Computed values

* A15 Nb₃Te (100) covered by monoclinic hafnium tritelluride (001): r2SCAN+rVV10 work of separation 2.05 J/m², shortest distance across 2.70 Å, contact potential 1.17 eV
* polar orthorhombic zirconia (110) covered by α-Zn₂SiO₄ (112̄0): r2SCAN+rVV10 work of separation 1.67 J/m², shortest distance across 1.99 Å, interface dipole 1.92 eV
* rhombohedral alumina (011̄2) covered by rhombohedral Sr₃P₂O₈ (0001), lattice match 2: r2SCAN+rVV10 work of separation 1.13 J/m², shortest distance across 1.91 Å, interface dipole -3.63 eV
* body-centered cubic tungsten (110) covered by hexagonal chromium aluminum carbide (101̄0), lattice match 2: r2SCAN+rVV10 work of separation 3.74 J/m², shortest distance across 2.29 Å, contact potential -0.561 eV
* cubic strontium telluride (100) covered by L12 ScRh₃ (100): r2SCAN+rVV10 (remark: this method failed a lab check: work of separation) work of separation 1.48 J/m²
* molybdenum (110)/thortveitite-structured scandium disilicate (111) interface: r2SCAN+rVV10 (remark: this method failed a lab check: a work of adhesion's change between two substrates) work of separation 1.73 J/m², work of adhesion (at most twice the metal's surface energy) 1.73 J/m², contact angle 119 degrees
* anosovite-type tantalum(V) nitride (110) covered by face-centered cubic rhodium (100): r2SCAN+rVV10 (remark: this method failed a lab check: work of separation) work of separation 2.52 J/m²
* cubic germanium (110) covered by tetragonal zinc fluoride (100): r2SCAN+rVV10 work of separation 1.16 J/m², shortest distance across 1.87 Å, interface dipole 0.465 eV
* tetragonal lanthanum copper oxyselenide (100) covered by face-centered cubic aluminum (110), lattice match 4: r2SCAN+rVV10 (remark: this method failed a lab check: work of separation) work of separation 1.61 J/m²
* hexagonal Zr₅Al₃C (0001) covered by cubic TmAu (111): r2SCAN+rVV10 work of separation 3.20 J/m², shortest distance across 2.40 Å, contact potential 0.677 eV
* tetragonal bismuth oxyselenide (103) covered by tetragonal TiAlN₂ (001) [rock salt (100)]: r2SCAN+rVV10 (remark: this method failed a lab check: work of separation) work of separation 1.94 J/m²
* rhombohedral thallium antimony telluride (101̄4) covered by tetragonal lead titanate (100): r2SCAN+rVV10 work of separation 0.565 J/m², shortest distance across 2.77 Å, interface dipole -0.205 eV
* I41/amd BaCu2O2(001) on P-4m2 AlGaAs2(001) [zincblende (100)]: r2SCAN+rVV10 work of separation 1.79 J/m², shortest distance across 1.79 Å, interface dipole -1.76 eV
* loellingite iron diarsenide (010) covered by hexagonal niobium diselenide (0001), lattice match 2: r2SCAN+rVV10 (remark: this method failed a lab check: work of separation) work of separation 0.431 J/m²
* Cmcm Hf3AlN(001) on P63mc ZnS(10-10) [4H polytype]: r2SCAN+rVV10 (remark: this method failed a lab check: work of separation) work of separation 1.74 J/m²
* Cmcm Sr3Sn2O7(100) on Fd-3m Ge(100): r2SCAN+rVV10 work of separation 0.971 J/m², shortest distance across 2.01 Å, interface dipole -3.59 eV
* cubic gallium antimonide (110) covered by monoclinic hafnium trisulfide (001): r2SCAN+rVV10 work of separation 0.244 J/m², shortest distance across 3.63 Å, interface dipole 0.154 eV
* 3C-Ag (111) covered by tetragonal molybdenum dioxide (101): r2SCAN+rVV10 work of separation 1.23 J/m², shortest distance across 2.39 Å
* B1 neodymium monotelluride (100) covered by face-centered cubic platinum (100): r2SCAN+rVV10 work of separation 3.10 J/m², shortest distance across 2.60 Å, contact potential 2.74 eV
* body-centered cubic tungsten (110) covered by cubic MgPd (110), lattice match 2: r2SCAN+rVV10 work of separation 3.64 J/m², shortest distance across 2.65 Å, contact potential -0.831 eV
* hexagonal tungsten disulfide (0001) covered by orthorhombic perovskite barium titanate (100): r2SCAN+rVV10 work of separation 0.554 J/m², shortest distance across 3.44 Å
* P4/mmm TiAl(110) on F-43m VFeSb(100): r2SCAN+rVV10 (remark: this method failed a lab check: work of separation) work of separation 3.45 J/m²
* rhombohedral silver indium oxide (011̄2) covered by trigonal platinum diselenide (0001): r2SCAN+rVV10 (remark: this method failed a lab check: work of separation) work of separation 0.587 J/m²
* Im-3m Fe(100) on Fm-3m MgO(100): r2SCAN+rVV10 (remark: this method failed a lab check: work of separation) work of separation 2.01 J/m²